When tetragonal lead(II) titanate (P4mm) is calculated with DFT (PBE), the directionally averaged hole effective mass (harmonic mean) is 0.494 m₀.
When NaCl-type strontium monosulfide (-0.5% uniaxial strain parallel to [001]) is calculated with DFT (PBEsol), the directionally averaged hole effective mass (harmonic mean) is 0.500 m₀, the Voigt–Reuss–Hill shear modulus is 34.89 GPa, the VRH Young's modulus is 86.17 GPa, the energy difference ΔE with respect to the unstrained lattice is 0.262 meV/atom and the uniaxial stress (+ tensile, − compressive) is -0.606 GPa.
We ran DFT-LDA on dipotassium telluride (Fm-3m) ((001) biaxial strain, ε∥ = +2%, ε⊥ = 0) (remark: doubtful) and found that its directionally averaged hole effective mass (harmonic mean) is 2.285 m₀.
When cubic diamond (carbon) (+1.6% uniaxial strain parallel to [001]) is calculated with DFT (PBE), the directionally averaged hole effective mass (harmonic mean) is 0.342 m₀. Experiment gives C (diamond, Fd-3m) a hole mass of 1.1 m_e (single crystal, 1e+16 carriers per cm³, 300 K, type IIb, p-type, optical).
We ran GLLB-SC on Al3GaN4 (I-42m) ((100) biaxial strain, ε∥ = -4.5%, ε⊥ = 0) (remark: doubtful) and found that its directionally averaged hole effective mass (harmonic mean) is 0.656 m₀.
When zinc-blende InP (F-43m) is calculated with DFT (PBEsol), the directionally averaged hole effective mass (harmonic mean) is 0.111 m₀, the Voigt–Reuss–Hill shear modulus is 32.27 GPa, the VRH Young's modulus is 83.45 GPa, the single-crystal elastic constant C11 is 94.87 GPa and the single-crystal elastic constant C12 is 53.21 GPa. Experiment gives it a hole mass of 0.4 m_e (sphalerite), a shear modulus of 33 GPa, a Young's modulus of 89 GPa, a C11 of 102.2 GPa (single crystal, 298 K) and a C12 of 58 GPa (cubic, single crystal, 298 K).
We ran DFT (PBE) on rutile tin(IV) oxide (P42/mnm) and found that its directionally averaged hole effective mass (harmonic mean) is 1.514 m₀.
When GaScN2 (R-3m) (under 8 GPa) is calculated with DFT (PBEsol), the directionally averaged hole effective mass (harmonic mean) is 0.649 m₀.
When rutile magnesium difluoride is calculated with DFT (PBEsol), the directionally averaged hole effective mass (harmonic mean) is 2.953 m₀.
When lanthanum scandium oxide (P-6m2) is calculated with DFT (PBEsol), the directionally averaged hole effective mass (harmonic mean) is 1.490 m₀.
When AgBiS2 (R-3m) is calculated with DFT-LDA (remark: doubtful: the gap is so narrow that the bands may be inverted), the directionally averaged hole effective mass (harmonic mean) is 0.232 m₀.
When beta-cristobalite silicon(IV) oxide (I-42d) (-1% (001) biaxial strain) is calculated with DFT (PBEsol), the directionally averaged hole effective mass (harmonic mean) is 3.522 m₀, the energy difference ΔE with respect to the unstrained lattice is 0.677 meV/atom and the half-trace of the in-plane stress tensor (compression negative) is -0.399 GPa.